[DFT-r2SCAN] orthorhombic NaYSeTe (space group I2_12_12_1, no. 24), +0.8% biaxial strain in the (001) plane (remark: without LO-TO splitting): ω_max(Γ) = 225 cm^-1
[DFT-HSE06] HfPtCu2 (space group P4/mmm) (remark: without LO-TO splitting): ω_max(Γ) = 176 cm^-1
[r²SCAN+D3(BJ)] tetragonal BaYF5 (space group P4/mmm, no. 123), -2.25% biaxial strain in the (001) plane, other dimensions held (remark: without LO-TO splitting): ω_max(Γ) = 455 cm^-1
[DFT-PBEsol] rhombohedral SnGe4Se4Te (space group R3m, no. 160), +0.75% biaxial strain in the (0001) plane (remark: without LO-TO splitting): ω_max(Γ) = 184 cm^-1